Computed values

compound, space group, method, enthalpy of formation [eV/atom]
tetragonal Pb2SrBaO6, P4mm, r2SCAN+rVV10, -2.0